Calculated properties

At the HSE06 on r2SCAN geometries level, an In atom (bonded to 4 O and 1 H; to 5 O without the defect; 1.94 Å from the defect) at an O vacancy holding two H (charge 0; as two H on metals; the missing O was bonded to 1 In and 3 Zn; nearest metals Zn at 2.0 Å, Zn at 2.1 Å, In at 2.4 Å, Zn at 2.6 Å and Zn at 2.6 Å) in amorphous indium zinc oxide with an atomic In:Zn ratio of 1:5 (remark: such values missed their lab check, which had only other elements; a learned potential made the glass) shows a QCC C_Q for In-115 of 182 MHz.
According to r2SCAN with semicore states, an O atom (bonded to 2 In and 2 Ga at 1.88 to 2.31 Å) in amorphous In-Ga oxide (In:Ga = 1:1) (defect-free, quenched sample 2) (remark: such values missed their lab check; a learned potential made the glass) has a nuclear quadrupole coupling constant C_Q of ¹⁷O of -2.83 MHz.